| Formula | Symmetry | Theory | Result |
|---|---|---|---|
| C5H9N2O8Tm | C2221 | r²SCAN+rVV10 | electron mass parallel to the c-axis 2.8 m₀; electron effective mass me* along the a direction 8.0 m₀; me* along b 36 m₀ |
| AcInTeO6 | P-31c | r2SCAN | conduction-band effective mass parallel to the ab plane 0.40 m₀; electron mass parallel to the c-axis 0.46 m₀ |
| tetragonal Rb₂RhF₅ | P4/mmm, tetragonal | r2SCAN | conduction-band effective mass parallel to the ab plane 22 m₀; electron mass parallel to the c-axis 0.27 m₀ |
| orthorhombic NdGdS₃ | Cmcm, orthorhombic | r2SCAN | electron effective mass me* along the a direction 0.39 m₀; electron mass parallel to the c-axis 0.64 m₀; me* along b 0.67 m₀ |
| K4Eu2UGe4O16 | P-1 | r2SCAN | me* at 19° from b 38 m₀ |
| C6H8NO3P | P21 | r²SCAN+rVV10 | electron effective mass me* at 5° from a 2.1 m₀; me* along b 3.5 m₀; me* (5° from c*) 4.1 m₀ |
| V4O3F9 | P1 | r²SCAN+U | electron effective mass along an axis tilted 14 degrees from [110] 6.0 m₀; electron effective mass along an axis tilted 17 degrees from [11̄0] 16 m₀; me* (6° from c*) 25 m₀ |
| hexagonal Li₁₀N₃I | P6̄m2, hexagonal | r2SCAN | conduction-band effective mass parallel to the ab plane 0.46 m₀; electron mass parallel to the c-axis 0.37 m₀ |
| monoclinic Mg₂Ti₃O₈ | C2/m, monoclinic | r2SCAN | me* at 6° from c 1.2 m₀; me* along b 1.5 m₀; electron effective mass at 6° from the normal to the bc plane 6.0 m₀ |
| K2HgSnS4 | C2 | r²SCAN+rVV10 | me* (19° from c*) 0.25 m₀; electron effective mass me* at 19° from a 0.52 m₀; me* along b 0.57 m₀ |
| trigonal PbRhIO₆ | P312, trigonal | r2SCAN | conduction-band effective mass parallel to the ab plane 0.67 m₀; electron mass parallel to the c-axis 0.74 m₀ |
| rhombohedral Na₄PaU₃N₈ | R3̄m, rhombohedral | r2SCAN | conduction-band effective mass parallel to the ab plane 4.1 m₀; electron mass parallel to the c-axis 22 m₀ |
| monoclinic C₂₀H₈N₂S₄ | P2₁, monoclinic | r²SCAN+rVV10 | me* along b 1.9 m₀; electron effective mass along an axis tilted 19 degrees from [101̄] 37 m₀ |
| orthorhombic KNaAs₃ | Fmmm, orthorhombic | r²SCAN+rVV10 | electron mass parallel to the c-axis 0.18 m₀; electron effective mass me* along the a direction 0.33 m₀; me* along b 2.4 m₀ |
| CaLaCrWO6 | Pc | r²SCAN+U | me* (8° from c*) 4.0 m₀; electron effective mass me* at 8° from a 6.1 m₀; me* along b 6.5 m₀ |
| CsLiHg2Cl6 | R-3 | r²SCAN+rVV10 | conduction-band effective mass parallel to the ab plane 0.56 m₀; electron mass parallel to the c-axis 1.1 m₀ |
| RbNpTeSe | R3m | r²SCAN+rVV10 | conduction-band effective mass parallel to the ab plane 0.52 m₀; electron mass parallel to the c-axis 1.5 m₀ |
| rhombohedral KPuSe₂ | R3̄m, rhombohedral | r²SCAN+rVV10 | conduction-band effective mass parallel to the ab plane 7.2 m₀ |
| monoclinic Cs₂UI₅Br | Cm, monoclinic | r²SCAN+U | me* along b 12 m₀ |
| perovskite HoGaO₃ | - | r2SCAN | electron effective mass me* along the a direction 0.40 m₀; electron mass parallel to the c-axis 0.46 m₀; me* along b 0.49 m₀ |
| monoclinic Nd(HF)(BF₄)₂F | P2₁/m, monoclinic | r2SCAN | me* along b 1.6 m₀; electron effective mass along an axis tilted 2 degrees from [101] 8.1 m₀; electron effective mass along an axis tilted 14 degrees from [101̄] 19 m₀ |
| Ra2Ca2Bi2O | I4/mmm | r²SCAN+rVV10 | conduction-band effective mass parallel to the ab plane 0.16 m₀; electron mass parallel to the c-axis 1.1 m₀ |
| rhombohedral BaMgBe₂Cl₈ | R3̄, rhombohedral | r2SCAN | conduction-band effective mass parallel to the ab plane 0.73 m₀; electron mass parallel to the c-axis 0.80 m₀ |
| triclinic C₁₃H₄F₅N | P1̄, triclinic | r²SCAN+rVV10 | me* at 8° from b 1.8 m₀; me* at 17° from c 6.1 m₀; electron effective mass at 4° from the normal to the bc plane 22 m₀ |